DFT results

Cd₄Zn₃S₇ [Imm2], sulfur-site selenium (site 1 of 7), 14.3% Se by DD-RSH-CAM => calculated largest gap near EF 2.489 eV, calculated energy of the lowest unoccupied state relative to the highest occupied state 2.489 eV
HfZrSbAs [P6₃mc], zirconium-site tantalum, 1 in 8 by mBEEF => DOS near EF (about ±0.4 eV) 0.296 states/eV per atom